amorphous InGaZnO4, O atom (of a hydroxyl; neighbours Zn at 1.98 Å (which has 4 O), In at 2.20 Å (6 O), In at 2.46 Å (6 O); H at 0.980 Å; 0.98 Å from the defect) at interstitial H (charge +1; as a hydroxyl; nearest metals Zn at 2.4 Å, In at 2.7 Å, In at 2.9 Å, Zn at 2.9 Å and In at 2.9 Å)
functional: LAK on r2SCAN geometries
remark: such values missed their lab check; a learned potential made the glass; includes a lasting rearrangement of the glass
NQCC C_Q for ¹⁷O: -6.26 MHz
quadrupolar asymmetry parameter η_Q: 0.24